Calculated properties

formula & case & method & computed bandgap energy [eV] \\
\hline
Zr$_3$RhN & (110) film, thickness t ≈ 9 Å (ordered-cell indices), Ti substitution at the outermost Zr sites & HSE06 & 0.00 \\